DFT (r2SCAN) gives Ba(OH)Cl·2H2O [P4/nmm] a mean atomic volume of 12 Å³/atom.
DFT (r2SCAN) gives Mn2Fe2Se5 [I-4] a D_calc of 3.72 g/cm^3 and an E_coh of 3.75 eV/atom.
hybrid DFT (HSE06) gives tetragonal MnCuBr4 [#82] an E_f of -0.9 eV/atom.
r²SCAN+D4 predicts that hexagonal Li6AsI3 [#186] has a mean atomic volume of 26 Å³/atom.